When interstitial Cu in WO3 (P21/c) is calculated with HSE06 (remark: a further charge may be stable; a lower state may be missing; this method missed its lab check), the highest stable charge is 3 e and the lowest stable charge is 0.00 e.
When an In atom (bonded to 6 O; 2.85 Å from the defect) at interstitial H (charge -1; as H on metal; nearest metals In at 1.8 Å, In at 2.1 Å, In at 2.8 Å, In at 2.8 Å and In at 2.8 Å) in amorphous In-Ga-Zn oxide (In:Ga:Zn = 10:1:1) is calculated with r2SCAN (remark: not checked against measurements; a learned potential made the glass; usually not the lowest form at this charge; without the cell's charged background, about 0.2 eV higher per unit of positive charge; with the core hole its sign may differ), the initial-state In 1s binding-energy shift (relative to its element's mean in the defect-free film) is -0.14 eV and the initial-state In 1s binding-energy shift (relative to the same atom without the defect) is 0.10 eV.
When an O atom (bonded to 2 In and 1 Zn; 3.41 Å from the defect) at an O vacancy (charge 0; the missing O was bonded to 2 Ga and 2 Zn; nearest metals Ga at 1.5 Å, Zn at 1.8 Å, Zn at 1.9 Å, Ga at 2.4 Å and Zn at 3.5 Å) in amorphous InGaZnO4 (cooled at 3 K/ps) is calculated with r2SCAN (remark: not checked against measurements; a learned potential made the glass; with the core hole its sign may differ), the initial-state O 1s binding-energy shift (relative to its element's mean in the defect-free film) is -0.50 eV and the initial-state O 1s binding-energy shift (relative to the same atom without the defect) is -0.07 eV.
When Al at the coincidence interface between Ir(111) and bcc Ta(110) (solute coverage 1 atom per 0.77 nm², 6:5 coincidence cell, 19.5° rotation, Ta strained 0.8% and -1.3%) is calculated with RPBE (remark: the same calculation in r2SCAN missed its lab check; an idealized interface, with no sites tried inside the Ta; the conductor would break within itself first), the Rice-Wang change in the work of separation per solute atom (negative if embrittling) (solute on the Ir fracture surface) is -0.27 eV.
When cyclo[C(CH2CH3)(SiCl2)CHCHCHCH]* → cyclo[C(CH2CH3)(SiCl)CHCHCHCH]* + Cl* on Si-terminated IrSi(011) (b < a < c) is calculated with rev-vdW-DF2 (remark: not checked against measurements), the reaction energy (each species adsorbed separately) is -0.03 eV.
When atomic N adsorbed on 4H-SiC(0001), with one H on each top Si atom (coverage of 1.02 × 10¹⁴ cm⁻²) is calculated with HSE06-D3//r²SCAN+rVV10 (remark: not checked against measurements; at best metastable, as a reacted form is lower in r2SCAN+rVV10; a bond of the surface opens), the adsorption energy (negative if bound) is -1.83 eV and the adsorption energy (against half a free N2 molecule) is 3.07 eV.
When the reaction O-H* + HfCl4 → O-HfCl3* + HCl at a full inhibitor layer of trimethoxy(phenyl)silane (bound by SiPh(OMe)3 + H* → SiC8H11O2* + CH4O; 2.5 per nm²) on OH-terminated amorphous HfO2 (6.7 OH nm⁻²) (A = 1.19 nm², P = 10 Pa) is calculated with transition-state theory on rev-vdW-DF2//r²SCAN+rVV10 (remark: not checked against measurements; an unconfirmed saddle; one patch of a glass that a learned potential made; other bonds change too; with estimated vibrations), the log10 of the net rate per site in s⁻¹, ignoring competing reactions (150 °C) is -9.3, the log10 of the net rate per site in s⁻¹, ignoring competing reactions (250 °C) is -7.9 and the log10 of the net rate per site in s⁻¹, ignoring competing reactions (350 °C) is -6.9.
We ran r2SCAN on O vacancy with added N near the amorphous HfO2/amorphous InGaZn4O7 interface (2.7 angstroms inside the InGaZn4O7 (amorphous) from interface 1) (remark: one site in one model; shallow levels aren't counted; includes a wider rearrangement of the stack) and found that its stable charge with the Fermi level at the VBM of amorphous InGaZn4O7 is 3 e and its stable charge with the Fermi level at the CBM of amorphous InGaZn4O7 is -1 e.